DFT results

optB88-vdW//rev-vdW-DF2 predicts that the reaction Mo(CH2CHCH2)Cp(CO)2* → Mo(cyclo[CCHCHCHCH])(CH2CHCH2)(CO)2* + H* on Mo(321) precovered with 6.6 CO per nm² (1.67 nm² cell) (remark: the same calculation in rev-vdW-DF2 missed its lab check on clean surfaces' barriers; the barrier may be far too high, as the path may not begin at the reactant's lowest pose; the barrier may be too low, as DFT didn't follow the whole path; the clean surface was searched harder than the layer) has a change in apparent activation energy relative to the clean surface, both measured from the gas phase of 2.14 eV.
optB88-vdW//rev-vdW-DF2 predicts that the reaction Si3H8* + F* → SiH3SiH2SiH2* + HF* on Si-terminated NbSi2(10-12) precovered with 16.3 F per nm² (1.53 nm² cell) (remark: the same calculation in rev-vdW-DF2 missed its lab check on clean surfaces' barriers; the layer has a lower arrangement that the search missed; the surface itself rearranges; the layer rearranges into a lower form than its reference; may include a further rebuilding of the surface; it binds differently on the clean surface; the clean surface's value is doubtful) has a change in apparent activation energy relative to the clean surface, both measured from the gas phase of 1.00 eV.
r²SCAN+rVV10//rev-vdW-DF2 predicts that Rh(hfac)(CO)2* → Rh(hfac)(CO)* + CO* on Rh(211) with 5.6 Al atoms nm⁻² preadsorbed (1.78 nm² cell, hfac: hexafluoroacetylacetonate) (remark: the same calculation in rev-vdW-DF2 missed its lab check on clean surfaces' barriers; the slab's lower magnetic state isn't used; it binds differently on the clean surface) has a change in apparent activation energy relative to the clean surface, both measured from the gas phase of -1.28 eV.
RPBE//rev-vdW-DF2 predicts that CH3CH2OH(a) → CH3CHOH(a) + H(a) on the Ru(0001) surface with a preadsorbed fluorine density of 11.8 atoms/nm² (supercell area of 1.02 nm²) (remark: it binds differently on the clean surface) has a change in apparent activation energy relative to the clean surface, both measured from the gas phase of 0.94 eV.
r²SCAN+rVV10//rev-vdW-DF2 gives the reaction Co(tmeda)Cl2* → Co(CH3N(CH2)CH2CH2N(CH3)CH3)Cl2* + H* on Co/Si-terminated CoSi(100) precovered with 10.2 H per nm² (1.56 nm² cell, tmeda: tetramethylethylenediamine) (remark: the same calculation in rev-vdW-DF2 missed its lab check on clean surfaces' barriers; the clean surface was searched harder than the layer; the slab's lower magnetic state isn't used; it binds differently on the clean surface) a change in apparent activation energy relative to the clean surface, both measured from the gas phase of 2.88 eV.
rev-vdW-DF2 gives SiH2SiH2* → 2 SiH2* on Si-terminated Mo3Si(110) with 5.9 nm⁻² of preadsorbed O (supercell area of 1.35 nm²) (remark: this method missed its lab check on clean surfaces' barriers; the saddle has no imaginary mode on a rigid slab; the layer rearranges into a higher form than its reference, and a lower one may exist) a change in apparent activation energy relative to the clean surface, both measured from the gas phase of 0.01 eV.
RPBE//rev-vdW-DF2 predicts that the reaction RhCl3* → RhCl2* + Cl* on Si-terminated MnP-type RhSi(011) (axes b < a < c) precovered with 7.6 Cl per nm² (supercell area of 1.58 nm²) (remark: the layer rearranges into a higher form than its reference, and a lower one may exist) has a change in apparent activation energy relative to the clean surface, both measured from the gas phase of 3.36 eV.
r²SCAN+rVV10//rev-vdW-DF2 predicts that the reaction Ir(EtCp)(CO)2* + O* → Ir(EtCp)(CO)* + CO2* on Ir(111) precovered with 7.4 O per nm² (supercell area of 1.61 nm²) (remark: the same calculation in rev-vdW-DF2 missed its lab check on clean surfaces' barriers; the clean surface's cell may differ in width; the clean surface's value is doubtful; it binds differently on the clean surface) has a change in apparent activation energy relative to the clean surface, both measured from the gas phase of 3.48 eV.
RPBE//rev-vdW-DF2 predicts that the reaction Ni(dmap)2* → Ni(CH3N(CH3)CHCH(CH3)O)(dmap)* + H* on Ni/Si-terminated NiSi(111) precovered with 2.6 H per nm² (1.54 nm² cell, dmap: 1-dimethylamino-2-propoxide) (remark: the clean surface was searched harder than the layer; further bonds break past the saddle) has a change in apparent activation energy relative to the clean surface, both measured from the gas phase of 0.57 eV.
optB88-vdW//rev-vdW-DF2 predicts that the reaction Si2H6* → SiH3SiH2* + H* on Si-terminated IrSi(011) (axes b < a < c) precovered with 5.1 F per nm² (1.57 nm² cell) (remark: the same calculation in rev-vdW-DF2 missed its lab check on clean surfaces' barriers; the clean surface's value is doubtful) has a change in apparent activation energy relative to the clean surface, both measured from the gas phase of -0.58 eV.
RPBE//rev-vdW-DF2 gives the reaction Ni(EtCp)2* → Ni(EtCp)* + (EtCp)* on Al/Ni-terminated NiAl(110) precovered with 1.8 CH3CH(CH2)CH3 per nm² (supercell area of 1.64 nm²) (remark: DFT didn't follow the whole path; it binds differently on the clean surface; the clean surface's value is doubtful) a change in apparent activation energy relative to the clean surface, both measured from the gas phase of 0.30 eV.
RPBE//rev-vdW-DF2 gives Ta(CH3)3Cl2* dissociation into Ta(CH3)3Cl* and Cl* on Si-terminated TaSi2(10-12) with 13.8 preadsorbed H atoms per nm² (supercell area of 1.53 nm²) (remark: the surface itself rearranges; it binds differently on the clean surface) a change in apparent activation energy relative to the clean surface, both measured from the gas phase of 0.53 eV.
rev-vdW-DF2 predicts that the reaction Ti(N(CH3)2)3(Cp)* → Ti(N(CH3)2)2(Cp)* + N(CH3)2* on Si-terminated C54-TiSi2(111) precovered with 4.4 I per nm² (1.82 nm² cell) (remark: this method missed its lab check on clean surfaces' barriers; the layer rearranges into a higher form than its reference, and a lower one may exist; it binds differently on the clean surface) has a change in apparent activation energy relative to the clean surface, both measured from the gas phase of 0.87 eV.
optB88-vdW//rev-vdW-DF2 gives the reaction Si2Cl6* → 2 SiCl3* on Si-terminated CoSi2(111) precovered with 16.1 Si per nm² (1.12 nm² cell) (remark: the same calculation in rev-vdW-DF2 missed its lab check on clean surfaces' barriers; a lower path, on which other bonds change too, may exist; only an estimate, as no saddle converged; the clean surface's value is doubtful) a change in apparent activation energy relative to the clean surface, both measured from the gas phase of -0.19 eV.
RPBE//rev-vdW-DF2 predicts that the reaction Ru(acac)2* → Ru(acac)* + acac* on Al-terminated RuAl(100) precovered with 7.4 Al per nm² (1.61 nm² cell, acac: acetylacetonate) (remark: the clean surface was searched harder than the layer; it binds differently on the clean surface; the clean surface's cell may differ in width) has a change in apparent activation energy relative to the clean surface, both measured from the gas phase of 0.46 eV.